crystal  system  method  remark  result
aqueous cleavage of the Ge-O bond of GeH(GeH3)2-OH (a cluster model of germanium) by F⁻  microsolvated by 3 extra waters, 1 mol/L etchant, associative route  r2SCAN-D4/SMD//B3LYP-D4  this method missed its lab check  log10 of the pseudo-first-order Eyring rate constant per bond in s⁻¹ at 25 °C and 1 mol/L etchant -0.5
α-cristobalite SiO2(101) surface with 4.9 single silanol groups/nm²  reaction O-Al(iBu)2* + H2O → O-Al(iBu)(OH)* + isobutane (co-reactant's ligand exchange; following O-H* + Al(iBu)3 → O-Al(iBu)2* + isobutane; the grafted Al is bonded to one O and one OH of the surface), computational cell spanning 1.63 nm^2  transition-state theory on HSE06-D3(BJ)//r2SCAN+rVV10 with a CCSD(T) cluster correction  r2SCAN+rVV10 missed its lab check on barriers  log10(k/s⁻¹) from the adsorbed state at 400 °C 6.6